Simulation summary

With r2SCAN, we obtain for A-site-ordered perovskite NdCu3Fe4O12 a mean spins with what they induce (Fe) of 4.66 μB.